An O atom (bonded to 2 Ga and 1 Zn; 3.58 Å from the defect) at an O vacancy holding one H (charge +1; as H on metal; the missing O was bonded to 1 In and 2 Zn; nearest metals Zn at 1.8 Å, In at 2.2 Å, Zn at 2.9 Å, Ga at 3.1 Å and Ga at 3.2 Å) in amorphous InGaZnO4 of low density (5.24 g/cm³) was studied in LAK on r2SCAN geometries (remark: such values missed their lab check; a learned potential made the glass), where its ¹⁷O QCC (C_Q) equals 5.03 MHz.